Calculated properties

Task: estimate the WC result for a copper dopant on a nickel site (16-fold site) in Ni5Ta [F-43m] (1 out of 20).
Answer: density of electronic states g(E) within roughly 0.4 eV on either side of the Fermi level 0.795 states/eV per atom

Q: What does N12 give for a neutral zinc antisite on the magnesium site in Zn4Mg [C2/m] (30-atom supercell)?
A: The density of electronic states g(E) within roughly 0.4 eV on either side of the Fermi level is 0.307 states/eV per atom.

Task: estimate the optB88-vdW result for PtBaGe3 [I4mm].
Answer: density of electronic states g(E) within roughly 0.4 eV on either side of the Fermi level 0.345 states/eV per atom

Task: estimate the r2SCAN+SOC result for Np2SO [P4/mmm].
Answer: density of electronic states g(E) within roughly 0.4 eV on either side of the Fermi level 1.071 states/eV per atom, largest local spin magnetic moment μ_spin 3.595 μB and magnitude of the largest atomic orbital magnetic moment 1.550 μB

Task: estimate the DFT-r2SCAN result for a zinc dopant on a copper site in Al3CuAgPt [Pmm2] (1 out of 4).
Answer: density of electronic states g(E) within roughly 0.4 eV on either side of the Fermi level 0.380 states/eV per atom

Q: What does mBEEF give for Pd substituting for Al (next to 5 Al and 6 Cu) in eta2-AlCu [C2/m] (1 in 15)?
A: The density of electronic states g(E) within roughly 0.4 eV on either side of the Fermi level is 0.221 states/eV per atom.

Q: What does DFT-HSE06 give for a sodium dopant on a barium site in rhombohedral BiBaO3 (1 out of 6) (remark: doubtful: the cell isn't fully relaxed)?
A: The density of electronic states g(E) within roughly 0.4 eV on either side of the Fermi level is 0.056 states/eV per atom.

Q: What does DFT-HSE06 give for Rh2Ir7La3 [C2/m]?
A: The density of electronic states g(E) within roughly 0.4 eV on either side of the Fermi level is 0.610 states/eV per atom.

Q: What does HSE12s give for Ni2HfSi2 [I4/mmm]?
A: The density of electronic states g(E) within roughly 0.4 eV on either side of the Fermi level is 0.325 states/eV per atom.

Q: What does DFT-HSE06 give for a neutral Zr-on-Bi antisite in Zr10In3Bi3 [P-62m] (32-atom cell)?
A: The density of electronic states g(E) within roughly 0.4 eV on either side of the Fermi level is 0.536 states/eV per atom.

When NiSi (Pnma) is measured, the Young's modulus is 132 GPa (average in polycrystalline thin film).
Q: What does DFT-HSE06 give for NiSi [Pmmn]?
A: The density of electronic states g(E) within roughly 0.4 eV on either side of the Fermi level is 0.206 states/eV per atom, the G_VRH is 89.15 GPa, the Hill-averaged Young's modulus is 231.2 GPa, the ν_VRH is 0.297, the longitudinal sound velocity vl (polycrystalline) is 6.952 km/s and the shear sound speed (polycrystalline) is 3.737 km/s.

Q: What does HISS give for an iridium dopant on a rhodium site in Al4RhEuSi2 [P4/mmm] (1 out of 4)?
A: The density of electronic states g(E) within roughly 0.4 eV on either side of the Fermi level is 0.186 states/eV per atom, the degree of spin polarisation around EF is 4.65 %, the net μ_spin per cell is 27.74 μB and the largest local spin magnetic moment μ_spin is 6.942 μB.